Computed values

* bare Ir(111), surface Ir atom (bonded to 9 Ir, and to Cl of the adsorbate; level with the adsorbate-free surface's top heavy atom; one of 6 alike) beside the adsorbed product of the step MoCl4* → MoCl3* + Cl* (earlier: MoCl5 dissociates at its bond to Cl), coverage 0.98 per nm²: r2SCAN on r2SCAN+rVV10 geometries (remark: the product may have lower forms) ground-state Bader charge of Ir 0.09 e, Bader charge of Ir with the core hole (hole charge included) -0.08 e, difference between the highest and lowest initial-state Ir 4f7/2 shifts of like atoms 0.24 eV